Calculated properties

1. K2Mn3V2O8(OH)2 (space group C2/m): r2SCAN+U K 3p electron count per atom (filled states) 6.0, mean energy of the filled potassium 3p states measured from the valence band edge -12.97 eV, Mn 3d electron count per atom (filled states) 5.1, mean energy of the filled manganese 3d states measured from the valence band edge -2.54 eV, V 3d electron count per atom (filled states) 2.9, mean energy of the filled vanadium 3d states measured from the valence band edge -4.51 eV
2. Pd3Au4Al4 (space group Immm): DFT (r2SCAN) Pd 4d electron count per atom (filled states) 9.4, mean energy of the filled palladium 4d states measured from the Fermi level -3.41 eV, Au 5d electron count per atom (filled states) 9.6, mean energy of the filled gold 5d states measured from the Fermi level -5.15 eV, Al 3p electron count per atom (filled states) 2.3, mean energy of the filled aluminum 3p states measured from the Fermi level -4.15 eV